DFT results

According to vdW-DF-cx, a sheet of PtPdTe2Se2 (space group Pm) (2 layers) has a density of states within about 0.2 eV of the Fermi energy of 0.299 states/eV per atom.
At the PBE+D3 level, tetragonal BaSrAu4O8 (space group No. 82) (remark: doubtful) shows a directionally averaged hole effective mass (harmonic mean) of 2.715 mₑ.
According to DFT (PBE), trigonal HfTaNbC3 (space group No. 164) has a cell parameter a of 3.207 Å and a unit-cell edge length c of 15.69 Å.
At the DFT (PBEsol) level, tetragonal Mg2Zn3O5 (space group No. 119) shows a G_Hill of 42.10 GPa, an E_Hill of 114.4 GPa, an elastic constant C11 of 214.6 GPa and an elastic constant C12 of 72.25 GPa.
According to DFT (PBE), the (100) surface of YCu2Ge2 (space group I4/mmm) (4.0 Å film) has a work function Φ of 4.17 eV.
According to r2SCAN+rVV10, a 2D sheet of tetragonal Fe2PCl (space group No. 99) (1-layer slab) (remark: doubtful) has a density of states within about 0.2 eV of the Fermi energy of 0.593 states/eV per atom.
According to DFT (PBEsol), the (11-20) surface of Cs2GeCS (space group P-6m2) (7.1 Å film) (remark: doubtful: the cells may differ in a second way, such as a distortion that only some of them made, so their differences needn't come from the stated change) has a density of states within about 0.2 eV of the Fermi energy of 0.847 states/eV per atom.
At the DFT (PBE) level, the (11-20) surface of GaInSb2 (space group P3m1) (6.8 Å film) shows an ionisation energy of 4.89 eV.
At the r2SCAN+D4 level, a 2D sheet of rhombohedral Tl2O (thallium(I) oxide) (space group No. 166) (2L) shows a computed Eg^dir of 1.146 eV.
At the DFT (PBEsol) level, the (110) surface of ZrNF (space group F-43m) (3.6 Å film) shows a surface energy σ of 0.68 J m⁻².
At the DFT (PBE) level, trigonal La2YLuO6 (space group No. 156) shows a bulk modulus B of 121 GPa.
According to r2SCAN meta-GGA, orthorhombic HfTi2VO8 (space group No. 65) has a largest single-site spin moment (m_max) of 0.967 μ_B.